cubic diamond (C), defect pair of germanium at a substitutional site and a carbon interstitial, charge state +1, total spin 1/2, approximate point group C1 by r²SCAN on HSE06 geometries → net spin on all the C atoms 0.99 electrons, net spin on all the Ge atoms 0.01 electrons
4H-SiC, defect pair of substitutional scandium on the silicon site and an oxygen interstitial defect, 4H, +1 charge state, spin-1, quasi-cubic (k) Si site, C1 point symmetry by PBEsol on HSE06 geometries (remark: the ground state is unsure) → net spin on all the C atoms 1.59 electrons, net spin on all the O atoms 0.09 electrons, net spin on all the Sc atoms 0.17 electrons, net spin on all the Si atoms 0.15 electrons